Calculated properties

crystal; symmetry; system; method; volume [Å³/atom]
InGa4P3As2; R3m; +1% uniaxial strain along [0001]; PET-OMAD-S (machine-learned potential); 22
Cd2CrMnO5; Ima2; -; PBE+U; 13